DFT results

With r2SCAN+U+rVV10, we obtain for Fe2SnI8 [C2/m] a sizes of spin moments (with spin-orbit coupling, Fe) of 3.77 μB.
With DFT-r2SCAN, we obtain for Mg2VAu8 [C2/m] a sizes of spin moments (with spin-orbit coupling, V) of 2.37 μB.
Calculations on KTl2Cu2F7 [I4/mmm] with r2SCAN+U yield a sizes of spin moments (with spin-orbit coupling, Cu) of 0.79 μB.
With r2SCAN+rVV10, we obtain for monoclinic Cr3Te4 a sizes of spin moments (with spin-orbit coupling, Te) of 0.19 μB and a net spin moment (with spin-orbit coupling) of 10.05 μB per formula unit.
With r2SCAN+U, we obtain for CuZn4(TeO3)4Cl2 [P-1] a sizes of spin moments (with spin-orbit coupling, Cu) of 0.70 μB and a net spin moment (with spin-orbit coupling) of 1.00 μB per formula unit.
With r2SCAN+rVV10, we obtain for CsNaNpBr6 [P-31c] a sizes of spin moments (with spin-orbit coupling, Np) of 2.82 μB and a net spin moment (with spin-orbit coupling) of 2.88 μB per formula unit.
With r2SCAN+U, we obtain for Cs2ScPu3O12 [C2/m] a sizes of spin moments (with spin-orbit coupling, O) of 0.09 μB.
With r2SCAN+rVV10, we obtain for Na2CrTi2Te6 [P-1] a sizes of spin moments (with spin-orbit coupling, Cr) of 3.14 μB, a sizes of spin moments (with spin-orbit coupling, Ti) of 0.58 μB and a net spin moment (with spin-orbit coupling) of 4.10 μB per formula unit.